{"formula": "Ge", "sg": "Ia-3", "xc": "r2SCAN", "density of electronic states g(E) within roughly 0.2 eV on either side of the Fermi level [states/eV per atom]": 0.131}
{"formula": "monoclinic InSe", "xc": "PBE+D3", "remark": "doubtful: it relaxed to a cell whose proportions differ from the given one's by over 8%", "volume per atom [Å^3/atom]": 28.0}
{"formula": "Al3InS8Sr2", "sg": "Pm", "xc": "PET-OMat-S+D3(BJ) (machine-learned potential)", "transverse acoustic velocity vT in polycrystalline form [km s⁻¹]": 2.767, "Debye characteristic temperature from elastic data [K]": 319.1}
{"formula": "PtTe", "sg": "R-3m", "case": "nanosheet, 3L", "xc": "PBE", "density of electronic states g(E) within roughly 0.2 eV on either side of the Fermi level [states/eV per atom]": 0.480}
{"formula": "Pb6SSeTe4", "sg": "Cmmm", "xc": "PBE", "remark": "doubtful: the gap is so narrow that the bands may be inverted", "directional harmonic mean hole mass ⟨1/mh*⟩⁻¹ [m_e]": 0.113}
{"formula": "hexagonal Gd2O3", "sg": "P-3m1", "case": "(0001) surface, 17.9 Å film", "xc": "PBE", "valence band maximum below the vacuum level [eV]": 5.87}
{"formula": "Ga3Al2As3Sb2", "sg": "I-4m2", "case": "(100) surface, 8.4 Å film", "xc": "SevenNet-0 (machine-learned potential)", "E_surf [J m⁻²]": 0.46}
{"formula": "NbO5Ta", "sg": "C2/m", "xc": "PBEsol", "Ta–neighbour distance averaged over the 6 closest atoms [Å]": 1.986, "Nb–neighbour distance averaged over the 6 closest atoms [Å]": 1.993}
{"formula": "NbO2S2Ta", "sg": "Cm", "case": "nanosheet, 2L", "xc": "PBE+D3(BJ)", "mean nearest-neighbor separation [Å]": 2.186, "thickness excluding van der Waals radii [Å]": 9.133, "mean interlayer distance [Å]": 5.724}
{"formula": "cinnabar HgTe(10-10) slab", "sg": "P3_121", "case": "14.3 Å slab", "xc": "PBEsol", "conduction band minimum below the vacuum level [eV]": 4.62, "lab value": "HgTe (F-43m): electron affinity = 5.5 eV"}
{"formula": "Al6As4PSb", "sg": "C222", "xc": "LDA", "bulk modulus B0 [GPa]": 73}
{"formula": "MgO8SnZn6", "sg": "Cm", "xc": "r2SCAN", "mass per unit volume [g/cm^3]": 5.470, "mean nearest-neighbor separation [Å]": 1.980, "lattice constant a [Å]": 22.35, "lattice constant b [Å]": 3.285, "unit cell dimension c [Å]": 5.660, "lattice angle β of the conventional cell [deg]": 104.3}
{"formula": "N3Ti2Zr(001) slab", "sg": "Immm", "case": "9.3 Å slab", "xc": "PBEsol", "vacuum work function [eV]": 3.26}
{"formula": "YScN2", "sg": "C2/m", "case": "(010) surface, 8.3 Å film", "xc": "HSEsol", "conduction band minimum below the vacuum level [eV]": 2.20}
{"formula": "H2Pd2Th(11-20) slab", "sg": "P6/mmm", "case": "9.2 Å slab", "xc": "LDA", "remark": "doubtful: it includes the strain energy of another functional's geometry", "E_surf [J m⁻²]": 1.39}
{"formula": "F4MgNi(100) slab", "sg": "Cmmm", "case": "13.2 Å slab", "xc": "PBEsol", "valence band maximum below the vacuum level [eV]": 7.44}
{"formula": "TiO2", "sg": "Pnma", "case": "V substituting for Ti, 1 in 8", "xc": "PBE", "net magnetic moment of the simulation cell (spin only) [Bohr magnetons]": 0.999, "highest spin moment of any atom [Bohr magnetons]": 0.855}
{"formula": "periclase (MgO)", "case": "(001) face, 6.3 Å slab", "xc": "r2SCAN", "mean nearest-neighbor separation [Å]": 2.088, "slab thickness d between the centres of the outermost atoms [Å]": 4.244, "minimum distance between any two atoms [Å]": 2.079}
{"formula": "Mg3P2(11-20) slab", "sg": "P-3m1", "case": "12.4 Å slab", "xc": "HSE06@PBE", "valence band maximum below the vacuum level [eV]": 4.69}
{"formula": "FeNiPt(11-20) slab", "sg": "P3m1", "case": "6.6 Å slab", "xc": "r2SCAN", "remark": "doubtful: it includes the strain energy of another functional's geometry", "E_surf [J m⁻²]": 2.07}
{"formula": "BiS3Sb3Te3", "sg": "Cm", "case": "nanosheet, 1-layer-thick film", "xc": "HSE06@PBE", "remark": "doubtful", "conduction band minimum below the vacuum level [eV]": 4.75}
{"formula": "1T-TiSe2", "sg": "P-3m1", "case": "As substituting for Se, 1 in 18", "xc": "rev-vdW-DF2", "substitution energy [eV]": 1.42}
{"formula": "Cd4HgS5", "sg": "Cm", "case": "neutral native Hg interstitial (Hg_i), 30-atom simulation cell", "xc": "PBE", "maximum change in position of a host atom [Å]": 1.182}
{"formula": "MgO6Zn5(10-10) slab", "sg": "P31m", "case": "14.6 Å slab", "xc": "PBE+D3", "conduction band minimum below the vacuum level [eV]": 4.87}